K2Mg(SeO3)2 (space group No. 166), at 300 K by DFT (r2SCAN) → lattice thermal conductivity κ_L in the a direction 2.6 W/mK, κ_L along b 2.6 W/mK, lattice thermal conductivity along the c axis 1.2 W/mK
Sr2NiCuSb2 (space group No. 187) by DFT (r2SCAN) → resistivity ρ_a at T = 300 K 16 μΩ-cm, electrical resistivity along the c axis at 300 K 790 μΩ-cm
chalcopyrite GaAlN2, mobile electrons by HSE06 + SOC → thermopower S with 1e+18 carriers/cm³ at 300 K -323 μV K⁻¹, thermopower S with 1e+19 carriers/cm³ at 300 K -144 μV K⁻¹, thermopower S with 1e+20 carriers/cm³ at 300 K -43 μV K⁻¹
Ba2PdH4 (space group No. 62), holes by r2SCAN + SOC → (PF/τ)_max (300 K) 14 ×10¹⁰ W/(m K² s), (PF/τ)_max (600 K) 23 ×10¹⁰ W/(m K² s), (PF/τ)_max (900 K) 26 ×10¹⁰ W/(m K² s)
MgTiNi2Sb2 (space group No. 122) by DFT (r2SCAN) → rms displacement of Sb along c at 298 K 0.066 Å, square root of the mean-square displacement (MSD) of Sb along an axis normal to c at 298 K 0.065 Å
Ca3Sn2O7 (space group No. 36), mobile electrons by r2SCAN + SOC → thermopower S with 1e+18 carriers/cm³ at 600 K -482 μV K⁻¹, thermopower S with 1e+19 carriers/cm³ at 600 K -287 μV K⁻¹, thermopower S with 1e+20 carriers/cm³ at 600 K -117 μV K⁻¹
InGa7N8 (space group No. 8), holes by r2SCAN + SOC → (PF/τ)_max (300 K) 13 ×10¹⁰ W/(m K² s), (PF/τ)_max (600 K) 38 ×10¹⁰ W/(m K² s), (PF/τ)_max (900 K) 62 ×10¹⁰ W/(m K² s)
MgCdGe2P4 (space group No. 82) by DFT (r2SCAN) (remark: signs depend on the cell's orientation) → ionic Pockels tensor component r63^ion 0.41 pm/V, ionic Pockels tensor component r41^ion 0.31 pm/V, ionic Pockels tensor component r13^ion 0.01 pm/V, ionic Pockels tensor component r51^ion 0.01 pm/V
MgTeO4 (space group No. 13) by DFT (r2SCAN) → rms displacement of Mg along the a axis at 298 K 0.075 Å, RMS atomic displacement (Mg, b axis, 298 K) 0.075 Å, rms displacement of Mg along c at 298 K 0.069 Å, rms displacement of Te along the a axis at 298 K 0.056 Å, RMS atomic displacement (Te, b axis, 298 K) 0.053 Å, rms displacement of Te along c at 298 K 0.050 Å
MgZnSi2As4 (space group I-4), holes by r2SCAN + SOC → maximum PF/τ at 300 K with a Seebeck coefficient of at least 100 μV/K in magnitude 9.2 ×10¹⁰ W/(m K² s), maximum PF/τ at 600 K with a Seebeck coefficient of at least 100 μV/K in magnitude 36 ×10¹⁰ W/(m K² s)
SrZnOSe (space group No. 186) by DFT (r2SCAN) → mean polar LO phonon energy 37 meV
alpha-quartz-type FePO4 (space group No. 152) by r2SCAN+U and HSE06 → k²_max (thickness-shear mode) 2.2 %, largest effective transverse piezoelectric coefficient of a clamped film 0.17 C m⁻², largest energy harvesting figure of merit e_31,f²/ε 0.54 GPa
MgZn7Se8 (space group No. 216), at 600 K by DFT (r2SCAN) → cutoff frequency for 50% of the phonon heat transport 41 1/cm, cutoff frequency for 90% of the phonon heat transport 89 1/cm
CaLaCrTiO6 (space group Pc) by r2SCAN+U → rms displacement of O along the a axis at 298 K 0.076 Å, RMS atomic displacement (O, b axis, 298 K) 0.080 Å, rms displacement of O along c at 298 K 0.078 Å
ThRu (space group No. 63) by DFT (r2SCAN) → superconducting pairing gap 0.061 meV, superconducting London penetration depth 56 nm, ξ 1200 nm, electronic heat capacity coefficient renormalised by electron-phonon coupling 3.9 mJ/(K² mol of formula units), density of states at the Fermi level for both spins 0.57 per eV per atom, plasma frequency ω_p 4.3 eV
BaPbGeO4 (space group P212121) by DFT (r2SCAN) → root-mean-square displacement of Ba along one axis at 298 K 0.095 Å, root-mean-square displacement of Pb along one axis at 298 K 0.108 Å, root-mean-square displacement of Ge along one axis at 298 K 0.084 Å, root-mean-square displacement of O along one axis at 298 K 0.118 Å